Crystal & Space group & System & Method & Remark & Result & lab value \\
\hline
AsCuZn$_2$ & Fm-3m & - & HSE06 hybrid DFT & - & lowest optical phonon at the zone centre (negative if imaginary) 59.14 cm⁻¹ & - \\
AlBiInSb & Pmm2 & - & GGA-PBEsol & - & lowest optical phonon at the zone centre (negative if imaginary) 34.77 cm⁻¹ & - \\
CuHfSc$_2$ & P4/mmm & - & HSE12s+SOC & - & lowest optical phonon at the zone centre (negative if imaginary) 90.98 cm⁻¹ & - \\
AlB2-type ScZn$_2$ & - & - & HSE06 hybrid DFT & - & lowest optical phonon at the zone centre (negative if imaginary) 114.7 cm⁻¹ & - \\
NiO$_2$Sn & P6$_3$/mmc & - & r2SCAN meta-GGA & not the ground state & lowest optical phonon at the zone centre (negative if imaginary) 30.61 cm⁻¹ & - \\
chalcopyrite AgInSe2 & I-42d & - & GGA-PBEsol & - & lowest optical phonon at the zone centre (negative if imaginary) 26.07 cm⁻¹ & - \\
S$_5$SeW$_2$Zr & Cm & - & rVV10 & - & lowest optical phonon at the zone centre (negative if imaginary) 51.50 cm⁻¹ & - \\
Pb5STe4 & C2/m & - & GGA-PBEsol & - & lowest optical phonon at the zone centre (negative if imaginary) 32.60 cm⁻¹ & - \\
AlAsIn$_2$P$_2$ & I-4m2 & (001) in-plane biaxial strain of +1.6%, no out-of-plane cell relaxation & r2SCAN meta-GGA & - & lowest optical phonon at the zone centre (negative if imaginary) 61.42 cm⁻¹ & - \\
AsCd$_4$Cs$_2$K$_2$P$_3$ & Cm & at 0.5 GPa & r2SCAN meta-GGA & - & lowest optical phonon at the zone centre (negative if imaginary) 44.16 cm⁻¹ & - \\
lithium zinc arsenide & P4/nmm & - & N12 & - & lowest optical phonon at the zone centre (negative if imaginary) 86.15 cm⁻¹ & - \\
As$_2$Rh$_2$Sr & I4/mmm & uniaxially strained by +1.2% along [001] & r2SCAN meta-GGA & - & lowest optical phonon at the zone centre (negative if imaginary) 92.28 cm⁻¹ & - \\
SeZr & P-6m2 & with the lattice vectors of ZrTe & HISS & - & lowest optical phonon at the zone centre (negative if imaginary) 138.2 cm⁻¹ & - \\
KCN & Pmmn & +6.75% shear strain between [001] and [100] & r2SCAN meta-GGA & - & lowest optical phonon at the zone centre (negative if imaginary) 54.12 cm⁻¹; mean electronic relative permittivity 2.027; long-wavelength refractive index (mean over directions) 1.424 & unstrained KCN (cubic, Fm-3m): refractive index 1.41 (at 589 nm) \\
CaCuPtSi$_2$ & I-4m2 & - & HSE06 hybrid DFT & - & lowest optical phonon at the zone centre (negative if imaginary) 93.38 cm⁻¹ & - \\
GaHf$_4$In & C2/m & - & GGA-PBEsol & - & lowest optical phonon at the zone centre (negative if imaginary) 50.87 cm⁻¹ & - \\